| crystal | symmetry | system | method | remark | result |
|---|---|---|---|---|---|
| Ba3Ti2S6 | I4/mmm | +1% biaxial strain in the (001) plane | rev-vdW-DF2 | - | density of states within about 0.4 eV of the Fermi level 0.643 states/eV per atom; spin polarisation near the Fermi level 14.31 %; largest spin moment on one atom 0.178 μB |
| V2TaWGe8 | P-1 | - | N12 | - | density of states within about 0.4 eV of the Fermi level 0.370 states/eV per atom; energy of mixing from VTaGe4 and VWGe4 in the C2/m structure -1.745 meV/atom |
| ordered Ba₀.₅Sr₀.₅Mg₂Ag₃ | P6/mmm | - | optB86b-vdW | - | density of states within about 0.4 eV of the Fermi level 0.473 states/eV per atom |
| CaLaAl₂Si₂ (calcium lanthanum aluminum silicide) | C2/m | - | HSE06 | - | density of states within about 0.4 eV of the Fermi level 0.351 states/eV per atom |
| V₃Ti₃C₂N₄ | P3m1 | - | HSE06 | - | density of states within about 0.4 eV of the Fermi level 0.324 states/eV per atom |
| Zn₄Au₄InMgBa₂ | C2/m | - | optB88-vdW | - | density of states within about 0.4 eV of the Fermi level 0.441 states/eV per atom |
| intermetallic Co₂RhNi₃Cd₆ | Immm | on the lattice of Co2RhNi3Zn6 | PBEsol | - | density of states within about 0.4 eV of the Fermi level 0.618 states/eV per atom |
| B₆Si | R-3m | - | vdW-DF-C09 | - | density of states within about 0.4 eV of the Fermi level 0.152 states/eV per atom |
| intermetallic Ta₃Pt | Pm-3n | - | optB86b-vdW | - | density of states within about 0.4 eV of the Fermi level 1.008 states/eV per atom |
| intermetallic Hf₂ZrTa₃Ti₆ | Cmmm | on the lattice of Hf2ZrTa3Mn6 | PBEsol | - | density of states within about 0.4 eV of the Fermi level 1.341 states/eV per atom |
| intermetallic Fe₃GaZn₂ | P6/mmm | on the lattice of Fe3GaSn2 | r²SCAN | - | density of states within about 0.4 eV of the Fermi level 0.816 states/eV per atom; highest zone-centre vibration of the computed cell 275.9 cm⁻¹; largest spin moment on one atom 2.732 μB |
| intermetallic Ti₂NbAl₉ | Fmmm | - | r²SCAN | - | density of states within about 0.4 eV of the Fermi level 0.335 states/eV per atom; highest zone-centre vibration of the computed cell 383.0 cm⁻¹; energy of mixing from TiAl3 and NbAl3 in the I4/mmm structure 0.079 meV/atom |
| intermetallic Ca₈CdPd₃ | P422 | - | r2SCAN+D3(BJ)-ATM | - | density of states within about 0.4 eV of the Fermi level 0.660 states/eV per atom |
| Sc₅FeSe₆ (scandium iron selenide) | P-31m | - | PBEsol+SOC | not the ground state | density of states within about 0.4 eV of the Fermi level 0.653 states/eV per atom; largest spin moment on one atom 2.559 μB; largest orbital moment on one atom, in size 0.120 μB |
| Hf₄Ta₃WSi₄ (hafnium tantalum tungsten silicide) | I-42m | - | r²SCAN | - | density of states within about 0.4 eV of the Fermi level 0.318 states/eV per atom; highest zone-centre vibration of the computed cell 373.7 cm⁻¹ |
| La₂PdSi₃ (lanthanum palladium silicide) | C2 | - | OFR2 | - | density of states within about 0.4 eV of the Fermi level 0.471 states/eV per atom |
| Pt5S3Se5Te2 | P3m1 | -1% biaxial strain in the (0001) plane | HSE06+D3(BJ) | doubtful: it relaxed to a cell whose proportions differ from the given one's by over 8% | density of states within about 0.4 eV of the Fermi level 0.167 states/eV per atom; energy relative to the unstrained cell 1.948 meV/atom; mean in-plane stress, positive in tension -1.757 GPa |
| ordered Mg₀.₇₅Cd₀.₁₂₅Zn₀.₁₂₅Te | P4/mmm | - | HSE06 | doubtful | density of states within about 0.4 eV of the Fermi level 0.200 states/eV per atom |
| Ti₂Si (titanium silicide) | I4/mcm | - | HSE06 | - | density of states within about 0.4 eV of the Fermi level 0.369 states/eV per atom |
| Sc₅FeTe₆ (scandium iron telluride) | P-31m | - | PBEsol | - | density of states within about 0.4 eV of the Fermi level 0.779 states/eV per atom; spin polarisation near the Fermi level -24.27 %; largest spin moment on one atom 2.683 μB |
| Ge₅Sb₃ | Pm-3m | - | vdW-DF | - | density of states within about 0.4 eV of the Fermi level 0.597 states/eV per atom |
| intermetallic Nb₂PtNi | Cmmm | - | r²SCAN | - | density of states within about 0.4 eV of the Fermi level 0.683 states/eV per atom |
| PbSnGe₇Si | Cm | - | BEEF-vdW | - | density of states within about 0.4 eV of the Fermi level 0.104 states/eV per atom |
| Hf3Nb5Ru4 | I4/mmm | +1% uniaxial strain along [001] | LDA | - | density of states within about 0.4 eV of the Fermi level 0.834 states/eV per atom |